DFT results

copper antimonide Cu3Sb2 (P4/nmm, no. 129)
functional: r2SCAN+rVV10
density: 8.03 g/cm³
energy above competing phases: 88 meV/atom
cohesive energy: 3.51 eV/atom
states at Fermi level: 0.39 per eV per atom

FeBSe3 (Cc, no. 9)
functional: r2SCAN+rVV10
density: 5.23 g/cm³
energy above competing phases: 100 meV/atom
cohesive energy: 4.07 eV/atom

rubidium calcium sulfide RbCaS (P4/nmm, no. 129)
functional: r²SCAN
density: 1.60 g/cm³
energy above competing phases: 278 meV/atom
cohesive energy: 3.29 eV/atom
states at Fermi level: 0.45 per eV per atom

copper cobalt oxide CuCo2O4 (I4_1/amd, no. 141)
functional: r²SCAN
density: 6.35 g/cm³
energy above competing phases: -8 meV/atom
cohesive energy: 4.72 eV/atom

bismuth copper oxide BiCu4O3 (P2_1/c, no. 14)
functional: r2SCAN+rVV10
density: 8.06 g/cm³
energy above competing phases: 82 meV/atom
cohesive energy: 4.10 eV/atom

YSbO3 (Pnma)
functional: r²SCAN
density: 5.82 g/cm³
energy above competing phases: 151 meV/atom
cohesive energy: 5.60 eV/atom

copper zinc gallium sulfide CuZn2GaS4 (P222_1, no. 17), no spin
functional: r2SCAN+rVV10
density: 4.32 g/cm³
cohesive energy: 3.70 eV/atom

Ge2SiP4 (P2/m, no. 10)
functional: r2SCAN+rVV10
density: 3.15 g/cm³
energy above competing phases: 31 meV/atom
cohesive energy: 3.93 eV/atom

magnesium aluminum oxide Mg2Al2O5 (Amm2, no. 38)
functional: r²SCAN
density: 3.59 g/cm³
energy above competing phases: 34 meV/atom
cohesive energy: 5.91 eV/atom

copper ruthenium oxide Cu2Ru2O5 (P-1, no. 2)
functional: r²SCAN
density: 6.10 g/cm³
energy above competing phases: 135 meV/atom
cohesive energy: 4.67 eV/atom
states at Fermi level: 0.26 per eV per atom

palladium mercury telluride Pd3Hg5Te (Ima2, no. 46)
functional: r2SCAN+rVV10
density: 12.47 g/cm³
cohesive energy: 2.37 eV/atom
states at Fermi level: 0.33 per eV per atom

SnIrO4 (Pmma)
functional: r2SCAN+rVV10
density: 9.22 g/cm³
energy above competing phases: 25 meV/atom
cohesive energy: 5.19 eV/atom
states at Fermi level: 0.23 per eV per atom